First-principles data

GaNbO$_{4}$ [C2/m], uniaxially strained by +0.75% along [100] by HSE06 => computed E$_{g}$ (direct) 5.546 eV, energy relative to the unstrained structure 0.371 meV/atom, uniaxial normal stress (compression negative) 1.280 GPa
CaMgPH [P6$_{3}$mc] by PBEsol => computed E$_{g}$ (direct) 2.323 eV
GeBi$_{2}$Sb$_{2}$Te$_{7}$ [P$\bar{3}$m1] by evGW0@r2SCAN => computed E$_{g}$ (direct) 0.703 eV
C2H8ClNOGe [P-1], on the lattice of C2H8ClNOSi by evGW0@PBEsol => computed E$_{g}$ (direct) 7.118 eV
MnGeO$_{2}$ [Cmc2$_{1}$], biaxially strained by +2% in the (010) plane by HSE06 => computed E$_{g}$ (direct) 2.679 eV, maximum atom-resolved spin moment 4.485 Bohr magnetons
Bi$_{2}$AlS$_{4}$I [C2/m] by HSE06 => computed E$_{g}$ (direct) 2.171 eV, 50th-percentile optical transition energy 4.731 eV
ZrTeSe4 [C2/m], +3% biaxial strain in the (100) plane, other dimensions held by GW (G0W0 from r2SCAN) => computed E$_{g}$ (direct) 0.996 eV
Tl$_{2}$TeS$_{4}$ [C2/m] by MN12-SX => computed E$_{g}$ (direct) 1.672 eV